Calculated properties

## LaYO3 (space group P3m1), (10-10) in-plane biaxial strain of +3%
PBE results
remark: doubtful
hole conductivity effective mass (directional harmonic mean): 2.049 mₑ

## ordered Si0.5Ge0.2Sn0.3 (space group Cm), (001) in-plane biaxial strain of +3%
r2SCAN results
remark: doubtful: the k-mesh, or the interpolation on it, may be too coarse
density of states within about 0.2 eV of the Fermi energy: 0.058 states/eV per atom

## Li2Ag3In3 (space group Cm), +3% biaxial strain in the (001) plane
PBE results
E(ε) − E(0): 8.219 meV per atom
average in-plane stress (tensile positive): 2.355 GPa

## Ti2W2MoS10, sheet
r2SCAN+SOC results
remark: doubtful: it includes the strain energy of another functional's geometry
ΔHf: -1.04 eV atom⁻¹

## ordered TiS0.5Se0.75Te0.75 (space group P3m1)
PBE+D3(BJ) results
density of states within about 0.4 eV of the Fermi energy: 0.646 states/eV per atom
Voigt–Reuss–Hill shear modulus: 10.51 GPa
E_Hill: 28.85 GPa
elastic constant C11: 72.24 GPa
elastic constant C12: 49.95 GPa
elastic constant C13: 18.93 GPa

## GaVC2 (space group Cm), (001) in-plane biaxial strain of +3%
PBEsol results
conduction-band effective mass: 1.49 mₑ

## Nb3AlC2 (space group P6_3/mmc), ε_[0001] = -1%, uniaxial
PBEsol results
lattice parameter a: 3.106 Å
cell length c: 18.86 Å
volumetric mass density: 6.949 g/cm3
mean nearest-neighbour distance: 2.284 Å
shortest C–X distance (X in the first shell): 2.160 Å
maximum first-shell bond length around carbon: 2.220 Å

## Na2BiSbO6 (space group R3), (0001) in-plane biaxial strain of -0.5%
r2SCAN results
E(ε) − E(0): 0.630 meV per atom
average in-plane stress (tensile positive): -1.345 GPa